DFT results

A (110)-oriented surface of SrCaAuAg in F$\bar{4}$3m, cubic (7.9 Å thin film) was studied in HISS, where its calculated energy gap equals 0.00 eV.
Within evGW@r²SCAN, ordered Hf$_{0.5}$Ti$_{0.5}$Pd$_{2}$O$_{6}$ in C2/m, monoclinic is found to have a calculated energy gap of 2.37 eV.